Computed values

| Formula | System | Functional | Remark | Result |
|---|---|---|---|---|
| a-InGaZnO<sub>4</sub> (cooling rate 3 K/ps) | Zn atom (bonded to 3 O; to 4 O without the defect; 1.76 Å from the defect) at an O vacancy (charge 0; the missing O was bonded to 2 In, 1 Ga and 1 Zn; nearest metals Ga at 1.5 Å, Zn at 1.8 Å, In at 2.0 Å, In at 2.5 Å and Zn at 3.3 Å) | HSE06 on r²SCAN geometries | such values missed their lab check; a learned potential made the glass | QCC C_Q for Zn-67 21.1 MHz |
| amorphous InGaZnO_x (In/Ga/Zn molar ratio 5/1/6) | Zn atom (bonded to 4 O at 1.91 to 2.14 Å), defect-free, quenched sample 4 | HSE06 on r²SCAN geometries | such values missed their lab check; a learned potential made the glass | QCC C_Q for Zn-67 28.4 MHz |
| amorphous InGaZnO_x (In/Ga/Zn molar ratio 5/1/3) | Zn atom (bonded to 4 O; 2.95 Å from the defect) at an O vacancy (charge 0; the missing O was bonded to 1 Ga and 2 Zn; nearest metals Ga at 1.6 Å, Zn at 1.7 Å, Zn at 1.7 Å, Zn at 3.0 Å and Zn at 3.2 Å) | HSE06 on r²SCAN geometries | such values missed their lab check; a learned potential made the glass | QCC C_Q for Zn-67 24.3 MHz |
| amorphous InGaZnO_x (In/Ga/Zn molar ratio 1/3/6) | Zn atom (bonded to 4 O; 3.38 Å from the defect) at interstitial H (charge -1; as a hydroxyl; nearest metals Zn at 2.5 Å, Zn at 2.6 Å, Zn at 2.7 Å, Ga at 2.8 Å and Ga at 2.8 Å) | r2SCAN | such values missed their lab check; a learned potential made the glass; metals trap two of the electrons, and in HSE06 such forms are almost never as stable as charge +1 | QCC C_Q for Zn-67 -25.9 MHz; asymmetry parameter of the nuclear quadrupole interaction 0.38 |
| a-Ga-Zn-O (cation ratio Ga:Zn = 1:2) | Zn atom (bonded to 5 O; 3.07 Å from the defect) at interstitial H (charge -1; as a hydroxyl; nearest metals Zn at 2.4 Å, Ga at 2.5 Å, Zn at 2.5 Å, Zn at 2.5 Å and Ga at 3.0 Å) | HSE06 on r²SCAN geometries | such values missed their lab check; a learned potential made the glass; metals trap two of the electrons, and in HSE06 such forms are almost never as stable as charge +1 | QCC C_Q for Zn-67 10.6 MHz |
| a-In-Zn-O (cation ratio In:Zn = 1:3) | Zn atom (bonded to 4 O; 3.18 Å from the defect) at interstitial H (charge -1; as H on metal; nearest metals Zn at 1.6 Å, Zn at 1.9 Å, In at 2.7 Å, Zn at 2.9 Å and Zn at 2.9 Å) | LAK on r²SCAN geometries | such values missed their lab check; a learned potential made the glass; usually not the lowest form at this charge; includes a lasting rearrangement of the glass | QCC C_Q for Zn-67 20.2 MHz |
| amorphous InGaZnO_x (In/Ga/Zn molar ratio 2/1/1) | Zn atom (bonded to 4 O; 2.55 Å from the defect) at an O vacancy (charge +2; the missing O was bonded to 3 In and 1 Zn; nearest metals In at 2.1 Å, In at 2.4 Å, Zn at 2.5 Å, In at 2.8 Å and Zn at 3.1 Å) | LAK on r²SCAN geometries | such values missed their lab check; a learned potential made the glass; includes a lasting rearrangement of the glass | QCC C_Q for Zn-67 -22.2 MHz |
| a-Ga-Zn-O (cation ratio Ga:Zn = 1:5) | Zn atom (bonded to 4 O; 2.51 Å from the defect) (the lower in coupling of 2 such) at interstitial H (charge -1; as a hydroxyl; nearest metals Zn at 2.5 Å, Zn at 2.5 Å, Zn at 2.6 Å, Zn at 2.6 Å and Zn at 3.1 Å) | HSE06 on r²SCAN geometries | such values missed their lab check; a learned potential made the glass; metals trap two of the electrons, and in HSE06 such forms are almost never as stable as charge +1; includes a lasting rearrangement of the glass | QCC C_Q for Zn-67 -19.8 MHz |